DFT results

1. RbNa2Pd3P2 (R-3m): r2SCAN total magnetic moment per atom 0.00 μB per atom
2. LaV2ReO10 (I4/m): r²SCAN+rVV10 density 3.65 g/cm3, decomposition energy ΔE_d (compound minus competing phases) 26 meV/atom, atomisation energy per atom 6.17 eV atom⁻¹
3. Ta4MoFe (P4/mmm), (102) surface plane: r2SCAN workfunction 4.20 eV
4. Ba2CuP (P6_3/mmc): r²SCAN+rVV10 mean atomic volume 36.6 Å^3/atom
5. cesium monosilicide (I-42m): r²SCAN+rVV10 density 3.24 g/cm3, decomposition energy ΔE_d (compound minus competing phases) 96 meV/atom, atomisation energy per atom 2.89 eV atom⁻¹
6. Sr3ZrSi2O9 (P-3m1): HSE06 calculated smallest direct gap 5.67 eV
7. Sr2Th3Sn3C (P6_3/mcm), (11-22) surface plane: r2SCAN surface energy per unit area 0.89 J m-2
8. Ba2ZnAuScO3 (P4/nmm): r2SCAN bulk elastic modulus 76 GPa
9. Ag2CdSnS4 (Pm): r²SCAN+rVV10 E_f -0.37 eV atom⁻¹ [experimental value: Ag2CdSnS4 (phase not stated): formation enthalpy -383.3 kJ/mol (298 K)]
10. MoRe3Te2Se4S2 (P1): r2SCAN mean atomic volume 22.8 Å^3/atom
11. Cs3Pt (P6_3/mcm): r²SCAN+D3 mean atomic volume 75.3 Å^3/atom
12. Tm3Bi13O24 (P1), (-211) surface plane: r2SCAN surface energy per unit area 0.50 J m-2